{"formula": "Si–N scission of a water-solvated silicon nitride cluster (Si(NH2)2(OH)-NH2) by HF in combination with the H3O⁺ cation", "case": "reactants plus 3 explicit H2O, preformed etchant complex conc. 1 M, associative mechanism, alt. to lowest path found", "xc": "DLPNO-CCSD(T)/CBS//B3LYP-D4 plus ωB97M-V/SMD solvation", "remark": "this method missed its lab check; ωB97M-V's Si-N barriers are far below those from measured etch rates", "activation free energy at 25 °C (largest rise from the reactants or any earlier minimum) [kJ mol⁻¹]": 39.6}
{"formula": "fluorine-terminated m-HfO2(-111) with a F surface density of 18.3 nm⁻²", "case": "reaction Hf(py)2* + 4 F* → Hf vacancy + HfF4(py)2(g) (py = pyridine) at a top Hf atom (originally bonded to 6 F; already out on the surface, 6.3 Å from its lattice site), surface: rebuilt, cell area: 1.31 nm²", "xc": "HSE06-D3(BJ)//r2SCAN+rVV10", "remark": "not checked against measurements; crowded by its periodic images; the surface has many rebuilt forms, and lower ones may exist; the surface is metastable, as it has a lower form", "etch product desorption energy [eV]": 3.94}
{"formula": "Sn in place of one Si atom 3.4 Å below the Si/Ti-terminated TiSi(210) surface", "case": "axes b < c < a", "xc": "rev-vdW-DF2", "height h of Sn above the top atoms of the bare surface [Å]": -3.26, "displacement Δr of Sn from its nominal lattice site [Å]": 0.15, "nearest Sn–Si separation [Å]": 2.55, "nearest Sn–Ti separation [Å]": 2.62, "atoms-in-molecules (AIM) charge of tin [e]": -0.89, "largest host-lattice atomic displacement u_max [Å]": 0.23}
{"formula": "amorphous In-Zn oxide (In:Zn = 1:5)", "case": "H atom (neighbours Zn at 1.66 Å (which has 3 O), Zn at 1.69 Å (3 O); nearest O at 2.61 and 2.67 Å) at an O vacancy holding two H (charge +2; as one H on metal and a hydroxyl; the missing O was bonded to 4 Zn; nearest metals Zn at 1.9 Å, Zn at 2.0 Å, Zn at 2.2 Å, Zn at 2.4 Å and Zn at 2.7 Å)", "xc": "HSE06 on r2SCAN geometries", "remark": "such values missed their lab check, which had only other elements; a learned potential made the glass", "²H NMR quadrupolar coupling parameter C_Q [MHz]": 0.059, "quadrupolar asymmetry parameter η_Q": 0.57}
{"formula": "H3PO4-mediated Si–O bond scission in the SiO2 model cluster Si(OH)3-OSi(OH)3 in water", "case": "no additional explicit waters, 1 M etchant, associative pathway", "xc": "r2SCAN-D4/SMD//B3LYP-D4", "remark": "this method missed its lab check", "activation free energy at 25 °C (largest rise from the reactants or any earlier minimum) [kJ mol⁻¹]": 80.7, "decadic logarithm of the Eyring–Polanyi rate per bond in s⁻¹ at 25 °C with etchant at 1 mol dm⁻³": -1.3}
{"formula": "wurtzite AlN(0001) capacitor with Ru(0001) electrodes under short-circuit boundary conditions", "case": "8 cation planes thick, hcp Ru strained to fit the film, abrupt single-domain model, with 2/3 N added for each outermost cation at its top interface, at the top electrode", "xc": "TASK on r2SCAN+rVV10 geometries", "remark": "the same calculation in r2SCAN+rVV10 missed its lab check; includes any change in the interface's bonding", "change in electron barrier height on polarisation reversal (pointing away from the electrode minus towards it) [eV]": -1.27}
{"formula": "amorphous In-Ga-Zn oxide (In:Ga:Zn = 2:1:1)", "case": "O atom (neighbours In at 2.05 Å (which has 5 O), In at 2.09 Å (6 O), In at 2.19 Å (6 O); 2.94 Å from the defect) at an O vacancy (charge 0; the missing O was bonded to 1 In, 2 Ga and 1 Zn; nearest metals Ga at 1.6 Å, Ga at 1.6 Å, In at 2.2 Å, Zn at 2.4 Å and In at 3.7 Å)", "xc": "r²SCAN", "remark": "such values missed their lab check; a learned potential made the glass", "¹⁷O quadrupolar coupling constant C_Q [MHz]": 3.62, "quadrupolar asymmetry parameter η_Q": 0.78}
{"formula": "polar Pca2_1 ZrO2(001) slab between the (110) faces of two tungsten electrodes shorted together", "case": "8 cation planes thick, bcc W strained to fit the film, abrupt single-domain model, polarization counted from cubic fluorite, with 1/2 F added for each outermost cation at its top interface, polarized toward the top interface", "xc": "LDA on r2SCAN+rVV10 geometries", "remark": "the same calculation in HSE06 missed its lab check", "n-type SBH (polarization away from the interface) [eV]": 1.28, "conduction-band offset from the electrode Fermi level (P toward the interface) [eV]": 1.44, "hole injection barrier at the electrode from which the polarization points away [eV]": 2.52, "E_F − E_V at the interface that the polarisation points towards [eV]": 2.37}